DFT results

Task: estimate the r2SCAN ΔSCF on r2SCAN+rVV10 geometries result for a surface Ga atom (bonded to 4 O, and to N of the adsorbate; 2.0 Å below the adsorbate-free surface's top heavy atom) beside intact adsorbed In(NMe2)3 on bare a-InGaZnO4 surface (adsorbate coverage of 0.86 per nm²) (remark: its lab check passed, but had no case like this; one small patch, and a learned potential made the glass; its calibration, in a metal, may not carry over).
Answer: core-level Ga 2p3/2 binding energy (from the vacuum level of the adsorbate-free surface, calibrated to one measured line) 1123.16 eV

Q: What does PBEsol ΔSCF on r2SCAN+rVV10 geometries give for a surface Ga atom (bonded to 3 N, and to N of the adsorbate; level with the adsorbate-free surface's top heavy atom; Ga-N 1.87 to 1.98 Å, Ga-adsorbate N 2.04 Å; one of 2 alike) beside the adsorbed product of the step Hf(NMe2)4 → Hf(NMe2)3* + NMe2* on pristine GaN (10-10) facet (adsorbate coverage of 1.01 per nm²) (remark: its lab check passed, but had no case like this; its calibration, in a metal, may not carry over; the product may have lower forms)?
A: The core-level Ga 2p3/2 binding energy (from the vacuum level of the adsorbate-free surface, calibrated to one measured line) is 1121.55 eV.